DFT results

With DFT (PBEsol), we obtain for S at the Σ75 (3 -4 0)/(2 -11 10) 52.2° asymmetric GB in CsCl-type NiAl (lowest arrangement found, 3.25 solute atoms per nm²) (remark: not checked against measurements; the solute changed the boundary's structure) an average segregation energy per solute atom relative to the most stable site in bulk NiAl (negative if bound) of -4.30 eV.